half-Heusler titanium cobalt antimonide (at 4 GPa) was studied in rev-vdW-DF2, where its volume equals 16.7 Å³/atom.
Within Stillinger-Weber (force field), Zn10SSe8Te in Cm, no. 8 (-2% biaxial strain in the (001) plane) is found to have a volume of 22.6 Å³/atom.